First-principles data

F2(HO)Si-OH by MP2 (PySCF) -> reaction energy with an F atom -1.100 eV
Σ3(111) grain boundary in Cu, second form, with C for its roomy atom and its tight atom taken out, in a 5-fold cell by LDA (SIESTA, unrelaxed, basis: single-ζ polarised, mesh ang: 24, reach ang: 9, transmission mesh ang: 90) -> specific resistance 0.454 fΩ m²
a Σ11(113) grain boundary in Co with N in hole 1, in a 2-fold cell by r2SCAN -> segregation energy per defect -0.66 eV, boundary energy 0.0400 J/m², excess volume 0.222 Å, specific resistance 0.667 fΩ m²
P in a void of the film (site 2, with 1 Ti, 3 Ge and 3 Si as neighbours) at a contact of amorphous Ti0.33(Si,Ge)0.67 on Si0.5Ge0.5, sample 4 by HSE06+SOC -> segregation energy from the bulk -0.84 eV, shift of the electron barrier 0.064 eV